compound & symmetry & system & method & remark & result \\
\hline
tetragonal MgHgPb$_2$P$_4$ & I-4 & - & HSE06 & - & cell volume per atom 26.5 Å³ per atom \\
Sr$_2$Zn$_6$Ga$_3$ & - & (10-10)-cut slab, slab thickness of about 13 Å, indexed in the ordered cell, Ga atoms nearest the surface replaced with Tl & SOGGA & - & work function 3.32 eV \\
tetragonal Cu$_4$NiAgAl$_6$ & I4/mmm & - & r2SCAN & - & cell volume per atom 13.2 Å³ per atom \\
eta-AuSn$_4$ (001) & Ccce & t$_{film}$ = 9.8 Å & PBEsol & doubtful & D(E) averaged from about 0.2 eV below to about 0.2 eV above E$_F$ 0.451 states/eV per atom \\
monoclinic HfSi$_2$O$_6$ & C2/c & - & HSE06 & - & E$_{form}$ -3.14 eV/atom \\
hexagonal BaIr & P6$_3$/mmc & - & r2SCAN & - & cell volume per atom 30.2 Å³ per atom \\
Hf2Nb2In & I4/mmm & Al substituting for In, 1 in 5 & PBEsol & - & D(E) averaged from about 0.4 eV below to about 0.4 eV above E$_F$ 0.876 states/eV per atom \\
Cd2STe & I-42d & neutral Te-on-S antisite, 40-atom cell & HSE06 & - & mean radial displacement of the defect's first coordination shell (positive outward) 0.226 Å; maximum atomic displacement in the host lattice 0.228 Å \\
rhombohedral Nb$_2$WTiC$_4$ (11-20) & R3m & t$_{film}$ = 6.2 Å & HSE06 & doubtful: it includes the strain energy of another functional's geometry & surface energy 3.25 J m⁻² \\
cubic Y$_3$PbC & Pm-3m & $\mathrm{Bi_{Pb}}$ center, 1 in every 8 substituted & PET-MAD-S 1.6 (machine-learned potential) & - & substitution energy 0.12 eV \\
tetragonal TiTaWAl (110) & P4mm & t$_{film}$ = 4.6 Å & r2SCAN+SOC & - & calculated energy band gap 0.00 eV \\
cubic Li$_3$AgF$_4$ & Pm-3m & - & PBEsol & - & m$_e$* 0.56 mₑ \\
orthorhombic Au$_2$In$_2$Bi (100) & Cmc2$_1$ & t$_{film}$ = 6.4 Å & r2SCAN+SOC & doubtful: it includes the strain energy of another functional's geometry & surface energy 0.54 J m⁻² \\
monoclinic Y$_3$BiTe$_2$ & C2/m & - & r2SCAN & - & D(E) averaged from about 0.2 eV below to about 0.2 eV above E$_F$ 0.482 states/eV per atom \\
AuBi2F12 & P-1 & - & r2SCAN+D3(BJ) & - & cell volume per atom 13.9 Å³ per atom \\
La2Ir2Pt2P3 & I-4m2 & - & HSE06 & - & D(E) averaged from about 0.4 eV below to about 0.4 eV above E$_F$ 0.242 states/eV per atom \\